[DFT-HSE06] CrVS4 [Imma], at 2 GPa: net magnetization = 0.46 μB/atom
[DFT-r2SCAN] Ca3CoSi2O8 [C2/c]: net magnetization = 0.21 μB/atom
[DFT-PBE] Mn3ZnN [Pm-3m]: net magnetization = 0.75 μB/atom
[DFT (LDA)] La2InFeO6 [R-3]: net magnetization = 0.50 μB/atom
[DFT-r2SCAN] MnCoPd2 [Pmmm]: net magnetization = 1.68 μB/atom
[DFT-PBEsol] MnCo7 [P4/mmm], +2% biaxial strain in the (001) plane: net magnetization = 1.86 μB/atom
[DFT-PBEsol] NdNi2Ge2 [I4/mmm]: net magnetization = 0.71 μB/atom
[LAK] CaNdZnTaO6 [F-43m]: net magnetization = 0.32 μB/atom